First-principles data

Q: What does r²SCAN + SOC give for electrons as charge carriers in ordered Ba$_{0.5}$Ca$_{0.5}$AgP (space group P$\bar{3}$m1) (remark: The undoped crystal's own electrons and holes change the coefficient by 10 μV/K or more up to 10¹⁸ per cm³ at 300 K, up to 10¹⁹ at 600 K and up to 10²⁰ at 900 K, and the second set's often at heavier doping and lower temperature too. Those values, of which some even have their sign reversed, hang on the gap, and on giving electrons and holes the same relaxation time. r2SCAN usually makes a gap too narrow. HSE06 gives these bands a gap of 0.56 eV)?
A: The Seebeck coefficient at 300 K and a carrier concentration of 1e+18 cm⁻³ is -496 μV/K, the Seebeck coefficient at 300 K and a carrier concentration of 1e+19 cm⁻³ is -350 μV/K, the Seebeck coefficient at 300 K and a carrier concentration of 1e+20 cm⁻³ is -171 μV/K and the Seebeck coefficient at 300 K and a carrier concentration of 1e+21 cm⁻³ is -59 μV/K.

Q: What does r²SCAN + SOC give for holes in TiFe (space group Pm$\bar{3}$m) (remark: The undoped crystal's own electrons and holes change the coefficient by 10 μV/K or more up to 10²¹ per cm³ at 300 K, up to 10²¹ at 600 K and up to 10²¹ at 900 K, and the second set's often at heavier doping and lower temperature too. Those values hang on the overlap, and on giving electrons and holes the same relaxation time. HSE06 gives these bands no gap)?
A: The Seebeck coefficient at 300 K and a carrier concentration of 1e+18 cm⁻³ is 4 μV/K, the Seebeck coefficient at 300 K and a carrier concentration of 1e+19 cm⁻³ is 4 μV/K, the Seebeck coefficient at 300 K and a carrier concentration of 1e+20 cm⁻³ is 4 μV/K and the Seebeck coefficient at 300 K and a carrier concentration of 1e+21 cm⁻³ is 5 μV/K.